{"compound": "Ni2NH", "space_group": "P-4m2", "system": "neutral interstitial oxygen atom (O(i)), 32-atom cell", "method": "GGA-PBEsol", "displacement d_max of the most displaced host atom [Å]": 0.265}